As4AuBa2Cu3 (P-4m2) by r2SCAN (remark: metallic, and in good metals electrons carry most of the heat) -> B/G ratio 2.32, compressional wave velocity 3.91 km s⁻¹, shear wave velocity 2.05 km s⁻¹, average sound speed v_avg 2.29 km s⁻¹, Debye temperature (ΘD) 248 K, minimum lattice contribution to the thermal conductivity 0.59 W/m-K